Calculated properties

Ta$_{2}$VC$_{3}$ (Immm, No. 71), -0.75% biaxial strain in the (100) plane by DFT-LDA -> longest distance from Ta to its first shell of neighbours 2.196 Å, strain normal to the (100) plane 0.478 %
tantalum pentoxide (Ta$_{2}$O$_{5}$) (Cmmm, No. 65) by GGA-PBEsol -> longest distance from Ta to its first shell of neighbours 2.193 Å